Crystal & Case & Functional & Remark & Smallest of the three pseudocubic lattice parameters [Å] & Intermediate pseudocubic lattice parameter [Å] & max(apc, bpc, cpc) [Å] \\
\hline
polar Pca2₁ phase of HfO2 with 3.12 cat.% Sr and compensating vacancies on 1.56% of O sites & epitaxially strained to the (001) plane of the polar phase at -1% biaxial strain, in its own lowest-energy orientation, single Hf31SrO63 SQS & r²SCAN+rVV10 & not checked against measurements & 4.972 & 5.100 & 5.191 \\
antipolar Pbca phase of ZrO2 with Zn substituted on 6.25% of the cation sites and 3.12% of the O sites vacant for charge compensation & cell and ions relaxed to zero stress, single Zr30Zn2O62 SQS cell & GGA-PBEsol & not checked against measurements & 5.028 & 5.098 & 5.207 \\
tetragonal (P42/nmc) Hf0.5Zr0.5O2 with uncompensated O vacancies on 1.56% of the O sites & epitaxially strained to the (001) plane of the polar phase at -2% biaxial strain, in its own lowest-energy orientation, single Hf16Zr16O63 SQS & GGA-PBEsol & not checked against measurements & 4.934 & 5.136 & 5.185 \\
antipolar orthorhombic (Pbca) Hf0.5Zr0.5O2 with Sm on 12.5% of the cation sites and compensating vacancies on 3.12% of the O sites & stress-free, one quasi-random Hf14Zr14Sm4O62 cell & r²SCAN+rVV10 & not checked against measurements & 5.079 & 5.142 & 5.274 \\
Ga-doped m-Hf0.5Zr0.5O2 (P21/c), 6.25 cat% Ga, with 1.56% compensating O vacancies & epitaxially strained to the (001) plane of the polar phase at -2% biaxial strain, in its own lowest-energy orientation, single Hf15Zr15Ga2O63 SQS & DFT-LDA & not checked against measurements & 4.886 & 5.082 & 5.303 \\
tetragonal (P42/nmc) HfO2 with Sc on 6.25% of the cation sites and Ta on 6.25% of the cation sites & stress-free, one quasi-random Hf28Sc2Ta2O64 cell & r2SCAN meta-GGA & not checked against measurements; the tetragonal cell has distorted in this method & 5.062 & 5.064 & 5.200 \\
tetragonal (P42/nmc) Hf0.5Zr0.5O2 with Ga on 12.5% of the cation sites and compensating vacancies on 3.12% of the O sites & clamped to the polar phase's (111) plane at 0% biaxial strain, in its own lowest orientation, one quasi-random Hf14Zr14Ga4O62 cell & r2SCAN meta-GGA & not checked against measurements; the tetragonal cell is distorted, and is tetragonal only on average & 5.058 & 5.084 & 5.202 \\
antipolar Pbca phase of ZrO2 with Mg substituted on 3.12% of the cation sites and 1.56% of the O sites vacant for charge compensation & epitaxially strained to the (001) plane of the polar phase at +1% biaxial strain, in its own lowest-energy orientation, single Zr31MgO63 SQS & r2SCAN meta-GGA & not checked against measurements & 5.010 & 5.121 & 5.330 \\